{"compound": "stibnite Sb2S3", "space_group": "Pnma", "system": "P on Sb's site, on the 4c site with 6 S neighbours at a mean 2.84 Å", "method": "r²SCAN+rVV10", "Bader charge of the P atom (defect charge +2) [e]": 1.55, "Bader charge of the P atom (defect charge 0) [e]": 0.89, "Bader charge of the P atom (defect charge -2) [e]": 0.46}